When the gas-phase reaction WO2Br2 → WOBr2 + O is calculated with a collision-limit estimate on ωB97M-V//PBE0-D3(BJ) (remark: not checked against measurements; unsure, as CCSD(T) disagrees; a ground state's spin is unsure), the log10 of an upper bound on the high-pressure rate constant in s⁻¹ (200 °C) is -53.5, the log10 of an upper bound on the high-pressure rate constant in s⁻¹ (300 °C) is -41.1 and the log10 of an upper bound on the high-pressure rate constant in s⁻¹ (400 °C) is -32.3.
We ran a collision-limit estimate on PBE0-D3(BJ) on the gas-phase reaction Ti(MeCp)(NMe2)3 → Ti(MeCp)(NMe2)2 + NMe2 (remark: not checked against measurements) and found that its log10 of an upper bound on the high-pressure rate constant in s⁻¹ (200 °C) is -8.1, its log10 of an upper bound on the high-pressure rate constant in s⁻¹ (300 °C) is -3.2 and its log10 of an upper bound on the high-pressure rate constant in s⁻¹ (400 °C) is 0.2.
When the gas-phase reaction CoCp(CO)(NCMe) → CoCp(NCMe) + CO (NCMe: acetonitrile) is calculated with a collision-limit estimate on PBE0-D3(BJ) (remark: not checked against measurements; a ground state's spin is unsure), the log10 of an upper bound on the high-pressure rate constant in s⁻¹ (200 °C) is 6.3, the log10 of an upper bound on the high-pressure rate constant in s⁻¹ (300 °C) is 8.5 and the log10 of an upper bound on the high-pressure rate constant in s⁻¹ (400 °C) is 9.9.
We ran a collision-limit estimate on CCSD(T)//PBE0-D3(BJ) on the gas-phase reaction ReO3H → ReO3 + H (remark: not checked against measurements) and found that its log10 of an upper bound on the high-pressure rate constant in s⁻¹ (200 °C) is -20.5, its log10 of an upper bound on the high-pressure rate constant in s⁻¹ (300 °C) is -14.0 and its log10 of an upper bound on the high-pressure rate constant in s⁻¹ (400 °C) is -9.4.
We ran a collision-limit estimate on ωB97M(2)//PBE0-D3(BJ) on the gas-phase reaction Zr(MeCp)(OEt)3 → Zr(MeCp)(OEt)2 + OEt (remark: not checked against measurements) and found that its log10 of an upper bound on the high-pressure rate constant in s⁻¹ (200 °C) is -29.1, its log10 of an upper bound on the high-pressure rate constant in s⁻¹ (300 °C) is -20.4 and its log10 of an upper bound on the high-pressure rate constant in s⁻¹ (400 °C) is -14.3.
When the gas-phase reaction Ni(PF3)2 → Ni(PF3) + PF3 is calculated with a collision-limit estimate on ωB97M(2)//PBE0-D3(BJ) (remark: not checked against measurements), the log10 of an upper bound on the high-pressure rate constant in s⁻¹ (200 °C) is -2.0, the log10 of an upper bound on the high-pressure rate constant in s⁻¹ (300 °C) is 1.5 and the log10 of an upper bound on the high-pressure rate constant in s⁻¹ (400 °C) is 3.9.
When the gas-phase reaction InCl2(Me-amd) → InCl(Me-amd) + Cl (Me-amd: N,N'-dimethylacetamidinato) is calculated with a collision-limit estimate on r2SCAN-D4//PBE0-D3(BJ) (remark: not checked against measurements), the log10 of an upper bound on the high-pressure rate constant in s⁻¹ (200 °C) is -25.7, the log10 of an upper bound on the high-pressure rate constant in s⁻¹ (300 °C) is -18.3 and the log10 of an upper bound on the high-pressure rate constant in s⁻¹ (400 °C) is -13.0.
When the gas-phase reaction MoO2I2 → MoO2I + I is calculated with a collision-limit estimate on r2SCAN-D4//PBE0-D3(BJ) (remark: not checked against measurements), the log10 of an upper bound on the high-pressure rate constant in s⁻¹ (200 °C) is -15.0, the log10 of an upper bound on the high-pressure rate constant in s⁻¹ (300 °C) is -9.4 and the log10 of an upper bound on the high-pressure rate constant in s⁻¹ (400 °C) is -5.4.
We ran a collision-limit estimate on CCSD(T)//PBE0-D3(BJ) on the gas-phase reaction Mo(OH)6 → Mo(OH)5 + OH (remark: not checked against measurements) and found that its log10 of an upper bound on the high-pressure rate constant in s⁻¹ (200 °C) is -4.3, its log10 of an upper bound on the high-pressure rate constant in s⁻¹ (300 °C) is -0.2 and its log10 of an upper bound on the high-pressure rate constant in s⁻¹ (400 °C) is 2.7.
When the gas-phase reaction [SnEt2]2 → 2 SnEt2 is calculated with a collision-limit estimate on r2SCAN-D4//PBE0-D3(BJ) (remark: not checked against measurements), the log10 of an upper bound on the high-pressure rate constant in s⁻¹ (200 °C) is 4.3, the log10 of an upper bound on the high-pressure rate constant in s⁻¹ (300 °C) is 6.9 and the log10 of an upper bound on the high-pressure rate constant in s⁻¹ (400 °C) is 8.7.
We ran a collision-limit estimate on PBE0-D3(BJ) on the gas-phase reaction MnBr(CO)5 → Mn(CO)5 + Br (remark: not checked against measurements) and found that its log10 of an upper bound on the high-pressure rate constant in s⁻¹ (200 °C) is -11.1, its log10 of an upper bound on the high-pressure rate constant in s⁻¹ (300 °C) is -6.2 and its log10 of an upper bound on the high-pressure rate constant in s⁻¹ (400 °C) is -2.8.
When the gas-phase reaction S(NMe2)2 → S(NMe2) + NMe2 is calculated with a collision-limit estimate on ωB97M(2)//PBE0-D3(BJ) (remark: not checked against measurements), the log10 of an upper bound on the high-pressure rate constant in s⁻¹ (200 °C) is -2.9, the log10 of an upper bound on the high-pressure rate constant in s⁻¹ (300 °C) is 1.1 and the log10 of an upper bound on the high-pressure rate constant in s⁻¹ (400 °C) is 3.9.
When the gas-phase reaction Sn(iPrCp)2 → Sn(iPrCp) + iPrCp is calculated with a collision-limit estimate on r2SCAN-D4//PBE0-D3(BJ) (remark: not checked against measurements), the log10 of an upper bound on the high-pressure rate constant in s⁻¹ (200 °C) is -6.1, the log10 of an upper bound on the high-pressure rate constant in s⁻¹ (300 °C) is -1.3 and the log10 of an upper bound on the high-pressure rate constant in s⁻¹ (400 °C) is 2.1.
We ran a collision-limit estimate on ωB97M-V//PBE0-D3(BJ) on the gas-phase reaction Zr(iPr)Cl3 → ZrCl3 + iPr (remark: not checked against measurements) and found that its log10 of an upper bound on the high-pressure rate constant in s⁻¹ (200 °C) is -9.5, its log10 of an upper bound on the high-pressure rate constant in s⁻¹ (300 °C) is -4.5 and its log10 of an upper bound on the high-pressure rate constant in s⁻¹ (400 °C) is -1.1.
When the gas-phase reaction SiMe3(OEt) → SiMe2(OEt) + Me is calculated with a collision-limit estimate on ωB97M-V//PBE0-D3(BJ) (remark: not checked against measurements), the log10 of an upper bound on the high-pressure rate constant in s⁻¹ (200 °C) is -25.1, the log10 of an upper bound on the high-pressure rate constant in s⁻¹ (300 °C) is -17.4 and the log10 of an upper bound on the high-pressure rate constant in s⁻¹ (400 °C) is -12.1.
When the gas-phase reaction Si(CH2SiMe3)(NMe2)3 → Si(NMe2)3 + CH2SiMe3 is calculated with a collision-limit estimate on ωB97M-V//PBE0-D3(BJ) (remark: not checked against measurements), the log10 of an upper bound on the high-pressure rate constant in s⁻¹ (200 °C) is -22.0, the log10 of an upper bound on the high-pressure rate constant in s⁻¹ (300 °C) is -14.3 and the log10 of an upper bound on the high-pressure rate constant in s⁻¹ (400 °C) is -8.9.
When the gas-phase reaction SbH2(nPr) → SbH2 + nPr is calculated with a collision-limit estimate on CCSD(T)//PBE0-D3(BJ) (remark: not checked against measurements), the log10 of an upper bound on the high-pressure rate constant in s⁻¹ (200 °C) is -6.3, the log10 of an upper bound on the high-pressure rate constant in s⁻¹ (300 °C) is -1.9 and the log10 of an upper bound on the high-pressure rate constant in s⁻¹ (400 °C) is 1.2.
We ran a collision-limit estimate on ωB97M(2)//PBE0-D3(BJ) on the gas-phase reaction BH2(NEt2) → BH2 + NEt2 (remark: not checked against measurements) and found that its log10 of an upper bound on the high-pressure rate constant in s⁻¹ (200 °C) is -41.9, its log10 of an upper bound on the high-pressure rate constant in s⁻¹ (300 °C) is -31.2 and its log10 of an upper bound on the high-pressure rate constant in s⁻¹ (400 °C) is -23.7.
We ran a collision-limit estimate on ωB97M(2)//PBE0-D3(BJ) on the gas-phase reaction AuCl(OH2) → AuCl + H2O (remark: not checked against measurements) and found that its log10 of an upper bound on the high-pressure rate constant in s⁻¹ (200 °C) is 4.0, its log10 of an upper bound on the high-pressure rate constant in s⁻¹ (300 °C) is 6.1 and its log10 of an upper bound on the high-pressure rate constant in s⁻¹ (400 °C) is 7.7.
We ran a collision-limit estimate on r2SCAN-D4//PBE0-D3(BJ) on the gas-phase reaction InMe2(NEtMe) → InMe(NEtMe) + Me (remark: not checked against measurements) and found that its log10 of an upper bound on the high-pressure rate constant in s⁻¹ (200 °C) is -8.4, its log10 of an upper bound on the high-pressure rate constant in s⁻¹ (300 °C) is -3.8 and its log10 of an upper bound on the high-pressure rate constant in s⁻¹ (400 °C) is -0.5.
When the gas-phase reaction InMe(NH2)2 → InMe(NH2) + NH2 is calculated with a collision-limit estimate on ωB97M-V//PBE0-D3(BJ) (remark: not checked against measurements), the log10 of an upper bound on the high-pressure rate constant in s⁻¹ (200 °C) is -15.8, the log10 of an upper bound on the high-pressure rate constant in s⁻¹ (300 °C) is -9.8 and the log10 of an upper bound on the high-pressure rate constant in s⁻¹ (400 °C) is -5.6.
When the gas-phase reaction Ru(hfac)2(CO)2 → Ru(hfac)2(CO) + CO (hfac: hexafluoroacetylacetonato) is calculated with a collision-limit estimate on PBE0-D3(BJ) (remark: not checked against measurements), the log10 of an upper bound on the high-pressure rate constant in s⁻¹ (200 °C) is -1.7, the log10 of an upper bound on the high-pressure rate constant in s⁻¹ (300 °C) is 1.7 and the log10 of an upper bound on the high-pressure rate constant in s⁻¹ (400 °C) is 4.1.
When the gas-phase reaction Si(NMe2)3(SMe) → Si(NMe2)3 + SMe is calculated with a collision-limit estimate on ωB97M-V//PBE0-D3(BJ) (remark: not checked against measurements), the log10 of an upper bound on the high-pressure rate constant in s⁻¹ (200 °C) is -22.9, the log10 of an upper bound on the high-pressure rate constant in s⁻¹ (300 °C) is -15.5 and the log10 of an upper bound on the high-pressure rate constant in s⁻¹ (400 °C) is -10.3.
When the gas-phase reaction SnHMe3 → SnHMe2 + Me is calculated with a collision-limit estimate on ωB97M(2)//PBE0-D3(BJ) (remark: not checked against measurements), the log10 of an upper bound on the high-pressure rate constant in s⁻¹ (200 °C) is -14.2, the log10 of an upper bound on the high-pressure rate constant in s⁻¹ (300 °C) is -8.5 and the log10 of an upper bound on the high-pressure rate constant in s⁻¹ (400 °C) is -4.5.
When the gas-phase reaction Ni(EtCp)2 → Ni(EtCp) + EtCp is calculated with a collision-limit estimate on r2SCAN-D4//PBE0-D3(BJ) (remark: not checked against measurements), the log10 of an upper bound on the high-pressure rate constant in s⁻¹ (200 °C) is -20.3, the log10 of an upper bound on the high-pressure rate constant in s⁻¹ (300 °C) is -13.1 and the log10 of an upper bound on the high-pressure rate constant in s⁻¹ (400 °C) is -8.1.
When the gas-phase reaction GeH3 → GeH2 + H is calculated with a collision-limit estimate on ωB97M-V//PBE0-D3(BJ) (remark: not checked against measurements), the log10 of an upper bound on the high-pressure rate constant in s⁻¹ (200 °C) is -10.1, the log10 of an upper bound on the high-pressure rate constant in s⁻¹ (300 °C) is -5.5 and the log10 of an upper bound on the high-pressure rate constant in s⁻¹ (400 °C) is -2.3.
When the gas-phase reaction CBr → C + Br is calculated with a collision-limit estimate on r2SCAN-D4//PBE0-D3(BJ) (remark: not checked against measurements), the log10 of an upper bound on the high-pressure rate constant in s⁻¹ (200 °C) is -23.2, the log10 of an upper bound on the high-pressure rate constant in s⁻¹ (300 °C) is -16.5 and the log10 of an upper bound on the high-pressure rate constant in s⁻¹ (400 °C) is -11.8.
When the gas-phase reaction [Sc(SMe)3]2 → 2 Sc(SMe)3 is calculated with a collision-limit estimate on ωB97M-V//PBE0-D3(BJ) (remark: not checked against measurements), the log10 of an upper bound on the high-pressure rate constant in s⁻¹ (200 °C) is -7.4, the log10 of an upper bound on the high-pressure rate constant in s⁻¹ (300 °C) is -2.4 and the log10 of an upper bound on the high-pressure rate constant in s⁻¹ (400 °C) is 1.1.
We ran a collision-limit estimate on CCSD(T)//PBE0-D3(BJ) on the gas-phase reaction Ca(OiPr)2 → Ca(OiPr) + OiPr (remark: not checked against measurements) and found that its log10 of an upper bound on the high-pressure rate constant in s⁻¹ (200 °C) is -27.4, its log10 of an upper bound on the high-pressure rate constant in s⁻¹ (300 °C) is -19.4 and its log10 of an upper bound on the high-pressure rate constant in s⁻¹ (400 °C) is -13.8.
We ran a collision-limit estimate on r2SCAN-D4//PBE0-D3(BJ) on the gas-phase reaction W(OiPr)5 → W(OiPr)4 + OiPr (remark: not checked against measurements) and found that its log10 of an upper bound on the high-pressure rate constant in s⁻¹ (200 °C) is -16.0, its log10 of an upper bound on the high-pressure rate constant in s⁻¹ (300 °C) is -9.7 and its log10 of an upper bound on the high-pressure rate constant in s⁻¹ (400 °C) is -5.3.
We ran a collision-limit estimate on CCSD(T)//PBE0-D3(BJ) on the gas-phase reaction YCp3(OH2) → YCp3 + H2O (remark: not checked against measurements) and found that its log10 of an upper bound on the high-pressure rate constant in s⁻¹ (200 °C) is 10.6, its log10 of an upper bound on the high-pressure rate constant in s⁻¹ (300 °C) is 11.5 and its log10 of an upper bound on the high-pressure rate constant in s⁻¹ (400 °C) is 12.1.
When the gas-phase reaction Zr(NEtMe)(OMe)3 → Zr(NEtMe)(OMe)2 + OMe is calculated with a collision-limit estimate on r2SCAN-D4//PBE0-D3(BJ) (remark: not checked against measurements), the log10 of an upper bound on the high-pressure rate constant in s⁻¹ (200 °C) is -29.4, the log10 of an upper bound on the high-pressure rate constant in s⁻¹ (300 °C) is -20.9 and the log10 of an upper bound on the high-pressure rate constant in s⁻¹ (400 °C) is -14.8.